- Si2CN4 [Aea2]: r2SCAN meta-GGA effective hole mass parallel to b 1.8 m_e, effective hole mass parallel to a 4.2 m_e, hole effective mass along the c axis 6.5 m_e
- Cu3Nb2O8 (copper niobium oxide) [P-1]: r2SCAN meta-GGA effective mass of holes at 28° to the bc-plane normal 3.4 m_e, hole effective mass at 42° from the b axis 7.9 m_e, effective mass of holes at 49° to the ab-plane normal 44 m_e
- KNa3Np2S6 (potassium sodium neptunium sulfide) [C2/m]: r2SCAN meta-GGA effective hole mass parallel to b 3.0 m_e, hole effective mass at 3 degrees from the crystallographic c direction 4.2 m_e, effective mass of holes at 3° to the bc-plane normal 9.1 m_e
- Ti2Pt2AlSb (titanium platinum aluminum antimonide) [I-42d]: r2SCAN meta-GGA effective mass of holes in the a–b plane 2.4 m_e, hole effective mass along the c axis 2.5 m_e
- perovskite CeSrO3: r2SCAN meta-GGA hole effective mass along the c axis 3.1 m_e, effective hole mass parallel to b 3.4 m_e, effective hole mass parallel to a 3.6 m_e
- γ-Sr2GeSe4: r2SCAN+rVV10 effective hole mass parallel to a 1.3 m_e, effective hole mass parallel to b 1.3 m_e, hole effective mass along the c axis 2.6 m_e
- TlFe2Cl6 (thallium iron chloride) [C2]: r2SCAN+U+rVV10 hole effective mass along the c axis 6.3 m_e
- KSrMnBr5 (potassium strontium manganese bromide) [C2/c]: r2SCAN+U+rVV10 effective hole mass 4° away from the [101] direction 2.0 m_e, effective hole mass 2° away from the [10−1] direction 3.9 m_e, effective hole mass parallel to b 4.0 m_e
- BaCa2Ti2O7 [I4/mmm]: r2SCAN meta-GGA effective mass of holes in the a–b plane 1.8 m_e, hole effective mass along the c axis 1.7 m_e
- BaGdCuTe3 (barium gadolinium copper telluride) [Cmcm]: r2SCAN+rVV10 effective hole mass parallel to a 0.29 m_e, hole effective mass along the c axis 0.84 m_e, effective hole mass parallel to b 0.87 m_e
- Sn5Rb6I6F10 [C2/m]: r2SCAN+rVV10 effective hole mass parallel to b 0.21 m_e, hole effective mass at 2 degrees from the crystallographic c direction 6.6 m_e
- NaPrCr2O8 (sodium praseodymium chromium oxide) [I-4m2]: r2SCAN meta-GGA effective mass of holes in the a–b plane 4.4 m_e, hole effective mass along the c axis 10 m_e